compound & space group & functional & remark & result \\
\hline
GaAl2C & R-3m & HISS & - & DOS near E$_F$ (about ±0.2 eV) 0.096 states/eV per atom \\
Ba3MnSb2O6 & P-3m1 & DFT (r2SCAN) & doubtful & maximum distance from O to its first-shell neighbors 2.157 angstrom \\